- NbGa₂ (space group P6/mmm): PBEsol calculated Eg 0.00 eV
- GeSi₂O₆ (space group C2): HSE06@PBE calculated Eg 6.30 eV
- VMoSe4 (space group P-6m2), on the lattice of NbMoSe4: LDA calculated Eg 0.00 eV
- CoNiAl2 (space group P4/mmm), +2% biaxial strain in the (001) plane: LDA calculated Eg 0.00 eV
- Li₂H₂OTe (space group Pm): r2SCAN+rVV10 calculated Eg 0.55 eV
- InAlN2 (space group P3m1), +2.25% uniaxial strain along [1-100]: HSE06@PBE calculated Eg 2.02 eV [experimental value: Al0.5In0.5N (alloy, wurtzite, P63mc): optical gap = 2.56 eV (film, sputtered on sapphire, degenerate n-type 10^20-10^21 cm-3, Burstein-Moss shifted)]
- NaRb3H4 (space group Pmmm), -1% uniaxial strain along [010]: r2SCAN calculated Eg 2.83 eV
- HfZrGe₂O₈ (space group I4̄), -0.8% biaxial strain in the (001) plane: HSE06@PBE calculated Eg 5.88 eV